First-principles data

trigonal CsLaPbF6 in P3 / DFT-PBEsol / mean atomic volume 17 Å³/atom
LuTiGe4 in Amm2 / PET-OMAD-S (machine-learned potential) / mean atomic volume 18 Å³/atom
orthorhombic Ru2Cu2Zn3Cd in Fmmm, -1% biaxial strain parallel to (001) / DFT (r2SCAN) / mean atomic volume 14 Å³/atom
trigonal Mg4HgZnO6 in P-3m1 / DFT (r2SCAN) / mean atomic volume 10 Å³/atom
tetragonal SrCaLa2Cu in P4/mmm / DFT (r2SCAN) / mean atomic volume 39 Å³/atom
ilmenite-type zinc metagermanate in R-3 / DFT (r2SCAN) / mean atomic volume 10 Å³/atom
rhombohedral Cd3Zn2S4Te in R3m / AM05 / mean atomic volume 25 Å³/atom
orthorhombic WV3C4 in Amm2 / TM (remark: doubtful: the cell isn't fully relaxed) / mean atomic volume 12 Å³/atom
orthorhombic Al2Sn2Se3S in Fmm2 / PET-OMat-S (machine-learned potential) / mean atomic volume 26 Å³/atom
hexagonal Sc4SnC2Sb in P-6m2 / BEEF-vdW / mean atomic volume 18 Å³/atom
tetragonal LiAgAl2Te4 in I-4 / DFT-PBEsol / mean atomic volume 30 Å³/atom
tetragonal MgHgSe2 in P-4m2 / WC / mean atomic volume 28 Å³/atom
Fr2AgGaF6 in Fm-3m, -1.5% biaxial strain in the (111) plane / hybrid DFT (HSE06) / mean atomic volume 18 Å³/atom
trigonal Ca2SeH2 in P-3m1 / hybrid DFT (HSE06) / mean atomic volume 19 Å³/atom
vacancy-ordered double perovskite cesium zirconium bromide in Fm-3m / LAK / mean atomic volume 36 Å³/atom
CdGa2SiO6 in R3 / DFT (r2SCAN) / mean atomic volume 10 Å³/atom